The (100) surface of Hf2 In5 in P4/mbm, #127 (thickness t = 5.1 Å) was studied in PBEsol, where its surface formation energy equals 1.13 J m⁻².
Within HSE06, Ga_Zn (next to 4 S) in Mg2 S3 Se1 Zn2 in R3m, #160 (1/8 substitution) (remark: doubtful: it includes the strain energy of another functional's geometry) is found to have a substitution energy of 1.75 eV.